Simulation summary

| Formula | Symmetry | System | Theory | Remark | Result | experimental value |
|---|---|---|---|---|---|---|
| In3NAsSb | P3m1 | Si substituting for As, 1 in 4 | DFT-LDA | doubtful: it includes the strain energy of another functional's geometry | substitution energy E_sub 1.13 eV | - |
| CrB-type SrSi (001) surface | - | t_film = 16.2 Å | GGA-PBE | - | electronic density of states near the Fermi level (within about 0.2 eV) 0.278 states/eV per atom | - |
| LuGaAl₂O₆ | R3 | - | MACE-MPA-0 (machine-learned potential) | - | VRH shear modulus G 89.58 GPa; polycrystalline Young's modulus (Hill) 232.5 GPa; highest zone-center phonon frequency of the computed cell 678.0 cm-1; energy relative to the composition-weighted average of LuAlO₃ and GaAlO₃ in their R32 forms 4.169 meV/atom; polycrystalline Poisson's ratio ν (Hill average) 0.298; vL (polycrystal) 6.938 km s⁻¹ | - |
| MnP-type NiSi (001) surface | Pnma | t_film = 5.6 Å | r²SCAN | - | electron work function 4.30 eV | NiSi (Pnma): work function = 4.84 eV (approximate value) |
| B1 PbSe (001) surface | - | t_film = 12.3 Å | GGA-PBEsol | - | surface energy σ 0.24 J/m2 | - |
| KYF4 | R-3m | (11-20) surface, 5.9 Å film | GGA-PBEsol | - | surface energy σ 0.44 J/m2 | - |
| fluorite-type PtAl2 | Fm-3m | (110) surface, 16.8 Å film | rSCAN | doubtful: it includes the strain energy of another functional's geometry | surface energy σ 1.43 J/m2 | - |
| alpha-GaGeTe | - | - | HSE | - | calculated direct band gap 0.668 eV | - |
| MgZnSe₂ | R3̄m | - | r²SCAN+rVV10 | - | calculated largest gap near EF 0.887 eV; calculated E_LUMO − E_HOMO 0.887 eV | - |
| RuAl₂N₃ (010) surface | Pmmn | t_film = 4.2 Å | GGA-PBEsol | - | electronic density of states near the Fermi level (within about 0.2 eV) 0.389 states/eV per atom | - |
| manganosite (MnO) | - | (001) face, t_film = 13.3 Å | GGA-PBEsol | not the ground state | electronic density of states near the Fermi level (within about 0.2 eV) 0.382 states/eV per atom; electron spin polarization in an energy window around EF 40.33 %; maximum atom-resolved spin moment 4.085 Bohr magnetons | - |
| Hg₅SeTe₄ (010) surface | Cm | t_film = 4.6 Å | PBE+D3(BJ) | doubtful: it includes the strain energy of another functional's geometry | surface energy σ 0.26 J/m2 | - |